Relaxed structures from a DFT study of TaAl3 (I4/mmm); D022 structure, in biaxial tension in (110)

They can include metastable forms, forms that only their symmetry keeps from distorting, and reference structures, such as a clean host or a free molecule. Many lattices were held, and may come from another functional.

The crystal (TaAl3), relaxed in r2SCAN with its biaxial tensile strain held at 0.8% and its other strains free:
{"group": "Fmmm", "cell": {"a": 5.408, "b": 5.464, "c": 8.564}, "sites": [["Al", "4b", 0, 0, 0.5], ["Al", "8f", 0.25, 0.25, 0.25], ["Ta", "4a", 0, 0, 0]]}

The crystal (TaAl3), relaxed in r2SCAN with its biaxial tensile strain held at 2% and its other strains free:
{"group": "Fmmm", "cell": {"a": 5.391, "b": 5.529, "c": 8.666}, "sites": [["Al", "4b", 0, 0, 0.5], ["Al", "8f", 0.25, 0.25, 0.25], ["Ta", "4a", 0, 0, 0]]}

The crystal (TaAl3), relaxed in r2SCAN with its biaxial tensile strain held at 4% and its other strains free:
{"group": "Fmmm", "cell": {"a": 5.365, "b": 5.637, "c": 8.836}, "sites": [["Al", "4b", 0, 0, 0.5], ["Al", "8f", 0.25, 0.25, 0.25], ["Ta", "4a", 0, 0, 0]]}

The crystal (TaAl3), relaxed in r2SCAN with its biaxial tensile strain held at 6% and its other strains free:
{"group": "Fmmm", "cell": {"a": 5.342, "b": 5.746, "c": 9.006}, "sites": [["Al", "4b", 0, 0, 0.5], ["Al", "8f", 0.25, 0.25, 0.25], ["Ta", "4a", 0, 0, 0]]}

The crystal (TaAl3), relaxed in r2SCAN with its biaxial tensile strain held at 8% and its other strains free:
{"group": "Fmmm", "cell": {"a": 5.321, "b": 5.854, "c": 9.175}, "sites": [["Al", "4b", 0, 0, 0.5], ["Al", "8f", 0.25, 0.25, 0.25], ["Ta", "4a", 0, 0, 0]]}

The crystal (TaAl3), relaxed in r2SCAN with its biaxial tensile strain held at 10% and its other strains free:
{"group": "Fmmm", "cell": {"a": 5.303, "b": 5.963, "c": 9.345}, "sites": [["Al", "4b", 0, 0, 0.5], ["Al", "8f", 0.25, 0.25, 0.25], ["Ta", "4a", 0, 0, 0]]}

The crystal (TaAl3), relaxed in r2SCAN with its biaxial tensile strain held at 12% and its other strains free:
{"group": "Fmmm", "cell": {"a": 5.285, "b": 6.071, "c": 9.515}, "sites": [["Al", "4b", 0, 0, 0.5], ["Al", "8f", 0.25, 0.25, 0.25], ["Ta", "4a", 0, 0, 0]]}

The crystal (TaAl3), relaxed in r2SCAN with its biaxial tensile strain held at 14% and its other strains free:
{"group": "Fmmm", "cell": {"a": 5.271, "b": 6.179, "c": 9.685}, "sites": [["Al", "4b", 0, 0, 0.5], ["Al", "8f", 0.25, 0.25, 0.25], ["Ta", "4a", 0, 0, 0]]}

The crystal (TaAl3), relaxed in r2SCAN with its biaxial tensile strain held at 16% and its other strains free:
{"group": "Fmmm", "cell": {"a": 5.256, "b": 6.288, "c": 9.855}, "sites": [["Al", "4b", 0, 0, 0.5], ["Al", "8f", 0.25, 0.25, 0.25], ["Ta", "4a", 0, 0, 0]]}

The crystal (TaAl3), relaxed in r2SCAN with its biaxial tensile strain held at 20% and its other strains free:
{"group": "Fmmm", "cell": {"a": 5.23, "b": 6.505, "c": 10.195}, "sites": [["Al", "4b", 0, 0, 0.5], ["Al", "8f", 0.25, 0.25, 0.25], ["Ta", "4a", 0, 0, 0]]}

The crystal (TaAl3), relaxed in r2SCAN with its biaxial tensile strain held at 22% and its other strains free:
{"group": "Fmmm", "cell": {"a": 5.218, "b": 6.613, "c": 10.365}, "sites": [["Al", "4b", 0, 0, 0.5], ["Al", "8f", 0.25, 0.25, 0.25], ["Ta", "4a", 0, 0, 0]]}

The crystal (TaAl3), relaxed in r2SCAN with its biaxial tensile strain held at 24% and its other strains free:
{"group": "Fmmm", "cell": {"a": 5.208, "b": 6.722, "c": 10.535}, "sites": [["Al", "4b", 0, 0, 0.5], ["Al", "8f", 0.25, 0.25, 0.25], ["Ta", "4a", 0, 0, 0]]}

The crystal (TaAl3), relaxed in r2SCAN with its biaxial tensile strain held at 18% and its other strains free:
{"group": "Fmmm", "cell": {"a": 5.243, "b": 6.396, "c": 10.025}, "sites": [["Al", "4b", 0, 0, 0.5], ["Al", "8f", 0.25, 0.25, 0.25], ["Ta", "4a", 0, 0, 0]]}

The crystal (TaAl3), relaxed in PBEsol with its biaxial tensile strain held at 0.8% and its other strains free:
{"group": "Fmmm", "cell": {"a": 5.404, "b": 5.46, "c": 8.571}, "sites": [["Al", "4b", 0, 0, 0.5], ["Al", "8f", 0.25, 0.25, 0.25], ["Ta", "4a", 0, 0, 0]]}

The crystal (TaAl3), relaxed in PBEsol with its biaxial tensile strain held at 2% and its other strains free:
{"group": "Fmmm", "cell": {"a": 5.386, "b": 5.525, "c": 8.673}, "sites": [["Al", "4b", 0, 0, 0.5], ["Al", "8f", 0.25, 0.25, 0.25], ["Ta", "4a", 0, 0, 0]]}

The crystal (TaAl3), relaxed in PBEsol with its biaxial tensile strain held at 4% and its other strains free:
{"group": "Fmmm", "cell": {"a": 5.361, "b": 5.633, "c": 8.843}, "sites": [["Al", "4b", 0, 0, 0.5], ["Al", "8f", 0.25, 0.25, 0.25], ["Ta", "4a", 0, 0, 0]]}

The crystal (TaAl3), relaxed in PBEsol with its biaxial tensile strain held at 6% and its other strains free:
{"group": "Fmmm", "cell": {"a": 5.336, "b": 5.742, "c": 9.013}, "sites": [["Al", "4b", 0, 0, 0.5], ["Al", "8f", 0.25, 0.25, 0.25], ["Ta", "4a", 0, 0, 0]]}

The crystal (TaAl3), relaxed in PBEsol with its biaxial tensile strain held at 8% and its other strains free:
{"group": "Fmmm", "cell": {"a": 5.317, "b": 5.85, "c": 9.183}, "sites": [["Al", "4b", 0, 0, 0.5], ["Al", "8f", 0.25, 0.25, 0.25], ["Ta", "4a", 0, 0, 0]]}

The crystal (TaAl3), relaxed in PBEsol with its biaxial tensile strain held at 10% and its other strains free:
{"group": "Fmmm", "cell": {"a": 5.296, "b": 5.958, "c": 9.353}, "sites": [["Al", "4b", 0, 0, 0.5], ["Al", "8f", 0.25, 0.25, 0.25], ["Ta", "4a", 0, 0, 0]]}

The crystal (TaAl3), relaxed in PBEsol with its biaxial tensile strain held at 12% and its other strains free:
{"group": "Fmmm", "cell": {"a": 5.283, "b": 6.067, "c": 9.523}, "sites": [["Al", "4b", 0, 0, 0.5], ["Al", "8f", 0.25, 0.25, 0.25], ["Ta", "4a", 0, 0, 0]]}

The crystal (TaAl3), relaxed in PBEsol with its biaxial tensile strain held at 14% and its other strains free:
{"group": "Fmmm", "cell": {"a": 5.264, "b": 6.175, "c": 9.694}, "sites": [["Al", "4b", 0, 0, 0.5], ["Al", "8f", 0.25, 0.25, 0.25], ["Ta", "4a", 0, 0, 0]]}

The crystal (TaAl3), relaxed in PBEsol with its biaxial tensile strain held at 16% and its other strains free:
{"group": "Fmmm", "cell": {"a": 5.251, "b": 6.283, "c": 9.864}, "sites": [["Al", "4b", 0, 0, 0.5], ["Al", "8f", 0.25, 0.25, 0.25], ["Ta", "4a", 0, 0, 0]]}

The crystal (TaAl3), relaxed in PBEsol with its biaxial tensile strain held at 20% and its other strains free:
{"group": "Fmmm", "cell": {"a": 5.228, "b": 6.5, "c": 10.204}, "sites": [["Al", "4b", 0, 0, 0.5], ["Al", "8f", 0.25, 0.25, 0.25], ["Ta", "4a", 0, 0, 0]]}

The crystal (TaAl3), relaxed in PBEsol with its biaxial tensile strain held at 22% and its other strains free:
{"group": "Fmmm", "cell": {"a": 5.218, "b": 6.608, "c": 10.374}, "sites": [["Al", "4b", 0, 0, 0.5], ["Al", "8f", 0.25, 0.25, 0.25], ["Ta", "4a", 0, 0, 0]]}

The crystal (TaAl3), relaxed in PBEsol with its biaxial tensile strain held at 24% and its other strains free:
{"group": "Fmmm", "cell": {"a": 5.209, "b": 6.717, "c": 10.544}, "sites": [["Al", "4b", 0, 0, 0.5], ["Al", "8f", 0.25, 0.25, 0.25], ["Ta", "4a", 0, 0, 0]]}

The crystal (TaAl3), relaxed in PBEsol with its biaxial tensile strain held at 18% and its other strains free:
{"group": "Fmmm", "cell": {"a": 5.24, "b": 6.392, "c": 10.034}, "sites": [["Al", "4b", 0, 0, 0.5], ["Al", "8f", 0.25, 0.25, 0.25], ["Ta", "4a", 0, 0, 0]]}

The crystal (TaAl3), relaxed in RPBE with its biaxial tensile strain held at 0.8% and its other strains free:
{"group": "Fmmm", "cell": {"a": 5.476, "b": 5.533, "c": 8.679}, "sites": [["Al", "4b", 0, 0, 0.5], ["Al", "8f", 0.25, 0.25, 0.25], ["Ta", "4a", 0, 0, 0]]}

The crystal (TaAl3), relaxed in RPBE with its biaxial tensile strain held at 2% and its other strains free:
{"group": "Fmmm", "cell": {"a": 5.457, "b": 5.599, "c": 8.782}, "sites": [["Al", "4b", 0, 0, 0.5], ["Al", "8f", 0.25, 0.25, 0.25], ["Ta", "4a", 0, 0, 0]]}

The crystal (TaAl3), relaxed in RPBE with its biaxial tensile strain held at 4% and its other strains free:
{"group": "Fmmm", "cell": {"a": 5.429, "b": 5.709, "c": 8.954}, "sites": [["Al", "4b", 0, 0, 0.5], ["Al", "8f", 0.25, 0.25, 0.25], ["Ta", "4a", 0, 0, 0]]}

The crystal (TaAl3), relaxed in RPBE with its biaxial tensile strain held at 6% and its other strains free:
{"group": "Fmmm", "cell": {"a": 5.404, "b": 5.819, "c": 9.127}, "sites": [["Al", "4b", 0, 0, 0.5], ["Al", "8f", 0.25, 0.25, 0.25], ["Ta", "4a", 0, 0, 0]]}

The crystal (TaAl3), relaxed in RPBE with its biaxial tensile strain held at 8% and its other strains free:
{"group": "Fmmm", "cell": {"a": 5.383, "b": 5.928, "c": 9.299}, "sites": [["Al", "4b", 0, 0, 0.5], ["Al", "8f", 0.25, 0.25, 0.25], ["Ta", "4a", 0, 0, 0]]}

The crystal (TaAl3), relaxed in RPBE with its biaxial tensile strain held at 10% and its other strains free:
{"group": "Fmmm", "cell": {"a": 5.363, "b": 6.038, "c": 9.471}, "sites": [["Al", "4b", 0, 0, 0.5], ["Al", "8f", 0.25, 0.25, 0.25], ["Ta", "4a", 0, 0, 0]]}

The crystal (TaAl3), relaxed in RPBE with its biaxial tensile strain held at 12% and its other strains free:
{"group": "Fmmm", "cell": {"a": 5.347, "b": 6.148, "c": 9.643}, "sites": [["Al", "4b", 0, 0, 0.5], ["Al", "8f", 0.25, 0.25, 0.25], ["Ta", "4a", 0, 0, 0]]}

The crystal (TaAl3), relaxed in RPBE with its biaxial tensile strain held at 14% and its other strains free:
{"group": "Fmmm", "cell": {"a": 5.329, "b": 6.258, "c": 9.815}, "sites": [["Al", "4b", 0, 0, 0.5], ["Al", "8f", 0.25, 0.25, 0.25], ["Ta", "4a", 0, 0, 0]]}

The crystal (TaAl3), relaxed in RPBE with its biaxial tensile strain held at 16% and its other strains free:
{"group": "Fmmm", "cell": {"a": 5.316, "b": 6.368, "c": 9.988}, "sites": [["Al", "4b", 0, 0, 0.5], ["Al", "8f", 0.25, 0.25, 0.25], ["Ta", "4a", 0, 0, 0]]}

The crystal (TaAl3), relaxed in RPBE with its biaxial tensile strain held at 20% and its other strains free:
{"group": "Fmmm", "cell": {"a": 5.287, "b": 6.587, "c": 10.332}, "sites": [["Al", "4b", 0, 0, 0.5], ["Al", "8f", 0.25, 0.25, 0.25], ["Ta", "4a", 0, 0, 0]]}

The crystal (TaAl3), relaxed in RPBE with its biaxial tensile strain held at 22% and its other strains free:
{"group": "Fmmm", "cell": {"a": 5.28, "b": 6.697, "c": 10.504}, "sites": [["Al", "4b", 0, 0, 0.5], ["Al", "8f", 0.25, 0.25, 0.25], ["Ta", "4a", 0, 0, 0]]}

The crystal (TaAl3), relaxed in RPBE with its biaxial tensile strain held at 24% and its other strains free:
{"group": "Fmmm", "cell": {"a": 5.271, "b": 6.807, "c": 10.676}, "sites": [["Al", "4b", 0, 0, 0.5], ["Al", "8f", 0.25, 0.25, 0.25], ["Ta", "4a", 0, 0, 0]]}

The crystal (TaAl3), relaxed in RPBE with its biaxial tensile strain held at 18% and its other strains free:
{"group": "Fmmm", "cell": {"a": 5.301, "b": 6.477, "c": 10.16}, "sites": [["Al", "4b", 0, 0, 0.5], ["Al", "8f", 0.25, 0.25, 0.25], ["Ta", "4a", 0, 0, 0]]}
